Simulation summary

amorphous Ga-Zn-O with Ga:Zn = 1:5, Zn atom (bonded to 4 O at 1.95 to 2.03 Å), defect-free, quenched sample 5; r2SCAN with semicore states (remark: such values missed their lab check; a learned potential made the glass); ⁶⁷Zn C_Q 33.4 MHz